Computed values

r²SCAN run on amorphous InGaZnO4, O atom (bonded to 1 In, 1 Ga and 1 Zn; 3.67 Å from the defect) at interstitial H (charge +1; as a hydroxyl; nearest metals Ga at 2.4 Å, Ga at 2.6 Å, In at 2.7 Å, In at 2.8 Å and In at 2.8 Å) (remark: such values missed their lab check; a learned potential made the glass) finished: ¹⁷O C_Q = 5.44 MHz, quadrupolar asymmetry = 0.31